Calculated properties

* Sn6GePb5 (#156): r2SCAN density of electronic states g(E) within roughly 0.4 eV on either side of the Fermi level 0.216 states/eV per atom
* MgBeZn2Se4 (#39): MACE-MPA-0 (machine-learned potential) cell volume per atom 22.8 Å^3/atom
* CsGeBiI6 (#149): HSE06 lattice parameter a 7.842 Å, lattice constant c 8.776 Å, mass density 4.178 g/cm³, mean nearest-neighbor separation 3.124 Å
* AlGa2N3 (#36), -4.5% uniaxial strain parallel to [001]: PBEsol harmonic mean of the directional hole effective masses 0.542 m₀, E_strain 23.99 meV atom⁻¹, axial stress under uniaxial loading (tensile positive) -14.74 GPa
* In4AlN4As (#160): SG4 cell volume per atom 16.4 Å^3/atom
* Sc2TiZnN (#123), -4.5% strain along [001], no Poisson relaxation: PET-OMat-S (machine-learned potential) E_strain 28.11 meV atom⁻¹, axial stress under uniaxial loading (tensile positive) -13.15 GPa
* Ge4Se3Te (Pm): DD-r2SCANH theoretical band-gap energy 0.98 eV
* Fe6InSi (#166), spin polarization neglected: PBEsol+SOC density of electronic states g(E) within roughly 0.2 eV on either side of the Fermi level 2.038 states/eV per atom, ΔE relative to the FM-initialized calculation 245.2 meV per Fe atom